Computed values

PBEsol predicts that Sn3N4 (tin nitride) (Fd-3m, No. 227) (under 20 GPa) has a mean atomic volume of 12.0 Å3/atom.